Calculated properties

crystal; system; method; remark; log10 of the net rate per site in s⁻¹ at 150 °C, ignoring competing reactions; log10 of the net rate per site in s⁻¹ at 250 °C, ignoring competing reactions; log10 of the net rate per site in s⁻¹ at 350 °C, ignoring competing reactions; log10 of the net rate per site in s⁻¹ at 450 °C, ignoring competing reactions
methyl-functionalized amorphous SiO2 (model of SiOCH) with 2.8 Si-CH3/nm² and 1.4 OH/nm²; reaction O-H* + PCl3 → O-PCl2* + HCl, 1.45 nm² supercell, gas pressure 10 Pa; transition-state theory on optB88-vdW//r²SCAN+rVV10; "r2SCAN+rVV10 missed its lab check on sticking probabilities; one patch of a glass that a learned potential made; the slab may have a lower form"; -9.3; -7.7; -6.5; -5.6